Task: estimate the DFT-r2SCAN result for CoFeCrGe (I-4m2, no. 119).
Answer: cell volume per atom 11.8 Å^3/atom

Q: What does r2SCAN+U give for Cr<sub>2</sub>Li<sub>3</sub>O<sub>5</sub> (C2/m, no. 12)?
A: The cell volume per atom is 8.4 Å^3/atom.

Q: What does r2SCAN+rVV10 give for SrRaAt<sub>4</sub> (P2<sub>1</sub>/m, no. 11)?
A: The cell volume per atom is 49.9 Å^3/atom.

Task: estimate the DFT-PBE result for D03 Fe3Co (Fm-3m).
Answer: cell volume per atom 11.5 Å^3/atom